DFT results

Calculations on a sheet of antimony oxysulfide (uniaxial ΔL/L0 = +2.4% along the in-plane direction orthogonal to a shortest lattice vector) with GGA-PBEsol yield an ionization potential of 5.39 eV.

With RPBE, we obtain for a sheet of WMoS4 (-1.5% biaxial strain in its plane) an ionization potential of 5.60 eV.

With PW91, we obtain for a sheet of platinum ditelluride an ionization potential of 4.67 eV.

Calculations on a sheet of SnCdTe2 with rSCAN (remark: doubtful) yield an ionization potential of 5.30 eV.

Calculations on a sheet of tin selenide (in-plane εxx = εyy = +1%) with GGA-PBEsol (remark: doubtful: the k-points may have missed a band edge, or a crossing of bands) yield an ionization potential of 4.35 eV.

With GGA-PBE, we obtain for a sheet of ordered W0.5Mo0.5Se2 an ionization potential of 5.22 eV.

Calculations on a sheet of ordered AlSe0.75S0.25 with r²SCAN yield an ionization potential of 6.11 eV.

Calculations on a sheet of AsSbSeTe2 with HSE yield an ionization potential of 4.89 eV.

Calculations on a sheet of CrMoO6 (in-plane εxx = εyy = +0.5%) with DFT-LDA (remark: doubtful) yield an ionization potential of 8.82 eV.

With DFT-LDA, we obtain for a sheet of TeMoO6 (remark: doubtful) an ionization potential of 9.86 eV.

Calculations on a sheet of tungsten ditelluride (uniaxial ΔL/L0 = +1.6% along the in-plane direction orthogonal to a shortest lattice vector) with r²SCAN yield an ionization potential of 4.83 eV.

Calculations on a sheet of Sb2Se2Te (in-plane εxx = εyy = -0.8%) with PBE+D3(BJ) (remark: doubtful) yield an ionization potential of 5.31 eV.

With DFT-LDA, we obtain for a sheet of ordered AlSe0.5S0.5 an ionization potential of 6.21 eV.

Calculations on a sheet of tin diselenide with r²SCAN yield an ionization potential of 6.36 eV.

With DFT-LDA, we obtain for a sheet of MoSSe (+1.6% uniaxial strain in its plane, at right angles to a shortest lattice vector) (remark: doubtful) an ionization potential of 6.26 eV.

With optB86b-vdW, we obtain for a sheet of ZrTi2S6 an ionization potential of 6.02 eV.